- indium gallium zinc oxide (ZnInGaO4) (R3m), tantalum replacing gallium: DFT-HSE06 distance from the Ta atom to its nearest neighbour, O (charge +2) 1.88 Å, displacement of the Ta atom from the lattice site (charge +2) 0.01 Å
- α-cristobalite SiO2(101) with 4.9 F per nm², after adsorbing 0.6 HF per nm², 1.63 nm² cell: HSE06//r2SCAN+rVV10 (remark: a rebuilt layer, which a real surface needn't reach) shift of the vacuum level from the unmodified surface (against the potential deep in the slab) -0.24 eV